DFT results

Q: What does DFT-PBEsol give for Y2MgGeO6 (P4/mmm) (on the lattice of MgLa2GeO6)?
A: The calculated smallest direct gap is 2.821 eV.

Q: What does DFT (LDA) give for AlInSb2 (R3m)?
A: The enthalpy of formation is -0.10 eV per atom.

Task: estimate the MS2 result for AlScY2O6 (P-6m2) (at 9 GPa).
Answer: calculated smallest direct gap 3.623 eV

Q: What does DFT-r2SCAN give for Al2SrB2O7 (R32) (on the lattice of BaAl2B2O7)?
A: The average electron effective mass is 0.53 mₑ.